Simulation summary

1. Cu2Zn5 [C2/c, No. 15]: DFT (r2SCAN) ε′(633 nm) -1.4, ε2 at 633 nm 10
2. SrMgAg2Al2 [P-3m1]: DFT (r2SCAN) ε′(633 nm) -5.4, ε2 at 633 nm 19
3. Fe2RhPd [P4/mmm]: DFT (r2SCAN) ε′(633 nm) -0.67, ε2 at 633 nm 23
4. Pd7GaGe2 [I4/mmm]: DFT (r2SCAN) ε′(633 nm) -9.0, ε2 at 633 nm 20
5. LaNiC [P4_2/mmc, No. 131]: DFT (r2SCAN) ε′(633 nm) 3.6, ε2 at 633 nm 12
6. Cu2Au3Zn4 [Immm, No. 71]: DFT (r2SCAN) ε′(633 nm) -16, ε2 at 633 nm 7.1
7. Y6RhPd2 [Immm]: DFT (r2SCAN) ε′(633 nm) -1.7, ε2 at 633 nm 21
8. Sr2Ir2In [Immm, No. 71]: DFT (r2SCAN) ε′(633 nm) -1.3, ε2 at 633 nm 19
9. Ca4MgZnIn2 [R-3m]: DFT (r2SCAN) ε′(633 nm) -0.33, ε2 at 633 nm 15
10. La2NiCu2 [C2/m]: DFT (r2SCAN) ε′(633 nm) -6.7, ε2 at 633 nm 18
11. Ag8GaAl2 [C2/m]: DFT (r2SCAN) ε′(633 nm) -14, ε2 at 633 nm 11
12. Mn [P4_132, No. 213]: DFT (r2SCAN) ε′(633 nm) 2.8, ε2 at 633 nm 23
13. Ti2Fe2Co2InAl [P-4m2, No. 115]: DFT (r2SCAN) ε′(633 nm) 11, ε2 at 633 nm 17
14. Ca2Ir3CuGe4 [P-4m2]: DFT (r2SCAN) ε′(633 nm) -11, ε2 at 633 nm 10
15. Ca3HfTa3N8 [R-3m, No. 166]: DFT (r2SCAN) ε′(633 nm) 6.5, ε2 at 633 nm 0.40
16. Y3Cu8Al3 [Immm, No. 71]: DFT (r2SCAN) ε′(633 nm) -12, ε2 at 633 nm 15